Q: What does rev-vdW-DF2 give for tetragonal YPd$_2$Ge$_2$ [I4/mmm, #139] (remark: doubtful: it includes the strain energy of another functional's geometry)?
A: The heat of formation is -0.81 eV/atom.

Task: estimate the HSE result for Zn2GeO4 [R-3] (remark: doubtful: it includes the strain energy of another functional's geometry).
Answer: heat of formation -1.67 eV/atom

Task: estimate the r²SCAN result for rhombohedral MnPt$_3$Sb$_8$ [R$\bar{3}$, #148] (remark: not the ground state; doubtful: it includes the strain energy of another functional's geometry).
Answer: heat of formation -0.40 eV/atom

Q: What does MACE-MPA-0 (machine-learned potential) give for orthorhombic Ba$_2$SrAu$_3$Zn$_6$Ga$_3$ [Fmm2, #42]?
A: The heat of formation is -0.43 eV/atom.

Q: What does rev-vdW-DF2 give for RhRb3Cl2F4 [C2/m] (remark: doubtful: it includes the strain energy of another functional's geometry)?
A: The heat of formation is -2.11 eV/atom.

Q: What does HSE06+D3(BJ) give for a nanosheet of orthorhombic GdSI [Pmmn, #59] (1-layer slab) (remark: doubtful: it includes the strain energy of another functional's geometry)?
A: The heat of formation is -2.12 eV/atom.

Task: estimate the HSE result for monoclinic Mn$_2$NiPtS$_4$O$_{16}$ [C2/m, #12] (remark: doubtful: it includes the strain energy of another functional's geometry).
Answer: heat of formation -1.31 eV/atom

Q: What does optB88-vdW give for W3MoGe2Si6 [C2/m] (remark: doubtful: it includes the strain energy of another functional's geometry)?
A: The heat of formation is -0.11 eV/atom.